Computed values

NaAu3TiTe4 (P-43m), neutral Ti vacancy (V(Ti)), 36-atom cell, from the pure elements; SevenNet-0+D3(BJ) (machine-learned potential); defect formation enthalpy ΔHf 2.14 eV
NbMoCoAl9 (P312); r2SCAN+SOC; average DOS within approximately ±0.4 eV of the Fermi level 0.586 states/eV per atom
Pb8Sn2Se3S3Te4 (Amm2); DFT (r2SCAN); enthalpy of formation -0.50 eV per atom
Mg3Cd3S2Te4 (P1), Cl atom occupying a S lattice site (Cl(S)) (next to 2 Cd and 2 Mg), 1 in 6; DFT (PBEsol) (remark: doubtful); substitution energy E_sub 0.59 eV
V2WSi6 (C222), neutral W vacancy (Vac(W)), 36-atom cell; DFT (r2SCAN); mean radial displacement of the defect's first coordination shell (positive outward) -0.082 Å; greatest distance moved by any host atom 0.150 Å
NaCl-type neptunium monosulfide, (001) surface plane, 5.4 Å film; DFT (r2SCAN); vacuum work function 2.70 eV
K2CuIrH6 (P-3m1), (11-20) surface plane, 8.4 Å film; vdW-DF3-opt1 (remark: doubtful: it includes the strain energy of another functional's geometry); specific surface energy 0.44 J/m^2
B4P3N (Imm2); r2SCAN-L; hole eff. mass (directional harmonic avg.) 0.375 m_0
Ga8PAs6Sb (Pm), Sn atom occupying an As lattice site (Sn(As)) (site 6 of 6), 1 in 12; DFT (PBEsol); substitution energy E_sub 1.35 eV
BaAg4Sb2 (P4_2/mnm), (100) surface plane, 8.5 Å film; WC; specific surface energy 0.73 J/m^2
TiSnPtS6 (R3), sheet, 1 layer; mTASK; calculated Eg 1.70 eV
SiAsS (P-1), sheet, 1 layer; DFT (LDA); hole eff. mass (directional harmonic avg.) 1.372 m_0
PtNi7Ge8 (Cm), Fe atom occupying a Ni lattice site (Fe(Ni)) (site 4 of 5), 1 in 14; DFT (LDA); average DOS within approximately ±0.4 eV of the Fermi level 0.347 states/eV per atom
CuAl2-type Ta2Ni (I4/mcm), Pt atom occupying a Ni lattice site (Pt(Ni)), 1 in 8; DFT (LDA); average DOS within approximately ±0.4 eV of the Fermi level 0.914 states/eV per atom
Ca8PN4 (F-43m), (001) surface plane, 10.5 Å film; DFT (PBEsol); vacuum work function 2.13 eV
LaPdAl11 (C2/m), Cu atom occupying a Pd lattice site (Cu(Pd)), 1 in 4; DFT (PBEsol); average DOS within approximately ±0.4 eV of the Fermi level 0.444 states/eV per atom
CoAuIn (P3m1), (11-20) surface plane, 4.4 Å film; DFT (PBEsol); average nearest-neighbor distance ⟨dNN⟩ 2.538 Å; vertical distance between the film's topmost and bottommost nuclei 3.139 Å; shortest interatomic contact 2.280 Å
Ru3Pt (P63/mmc), Cu substituting for Ru, 1 in 18; SevenNet-l3i5 (machine-learned potential); substitution energy E_sub 0.49 eV
Ir4Pb3Ge (Pmm2); PET-OMAD-S (machine-learned potential); volume per atom 19.6 A^3/atom
Mg5CdS6, (010) film, about 11 Å thick ({110} on the underlying cubic axes); DFT (LDA); calculated Eg^dir 1.142 eV
Ni2CoRu3Si4 (P2/m); DFT (r2SCAN); average DOS within approximately ±0.4 eV of the Fermi level 0.645 states/eV per atom
Bi2OSF2 (Pmc2_1); DFT (PBEsol) (remark: without LO-TO splitting); highest optical phonon frequency at Γ 480 cm-1
La3Pd2NiSn3 (P-62m), (10-10) surface, 19.7 Å film; DFT (PBEsol); vacuum work function 2.80 eV
TiNbMoAl (P4mm), (110) surface plane, 9.2 Å film; DFT (r2SCAN); average nearest-neighbor distance ⟨dNN⟩ 2.681 Å; vertical distance between the film's topmost and bottommost nuclei 7.244 Å; shortest interatomic contact 2.615 Å